Task: estimate the hybrid DFT (HSE06) result for a-InGaZnO₄ containing one V_O (168-atom supercell, sample 2, E_F at the CBM, referenced to ½O₂) (remark: a learned potential made the glass; not checked against measurements).
Answer: formation energy at the most stable site in charge state +2 2.26 eV and formation energy at the most stable site in charge state 0 2.74 eV

Task: estimate the HISS result for H interstitial in amorphous Ga-Zn-O (Ga:Zn = 1:1) (162-atom supercell, sample 1, E_F at the CBM, referenced to ½H₂) (remark: a learned potential made the glass; not checked against measurements).
Answer: formation energy at the most stable site in charge state +1 -0.21 eV and formation energy at the most stable site in charge state -1 (hydride only at charge -1) -0.83 eV

Q: What does HISS give for oxygen vacancy in amorphous indium–gallium–zinc oxide (In:Ga:Zn atomic ratio 1:3:2) (168-atom supercell, sample 2, E_F at the CBM, referenced to ½O₂) (remark: a learned potential made the glass; not checked against measurements)?
A: The formation energy at the most stable site in charge state 0 is 3.04 eV.

Task: estimate the hybrid DFT (HSE06) result for oxygen vacancy in amorphous indium–gallium–zinc oxide (In:Ga:Zn atomic ratio 1:4:1) (174-atom supercell, sample 4, E_F at the CBM, referenced to ½O₂) (remark: a learned potential made the glass; not checked against measurements).
Answer: formation energy at the most stable site in charge state +2 2.86 eV and formation energy at the most stable site in charge state 0 2.34 eV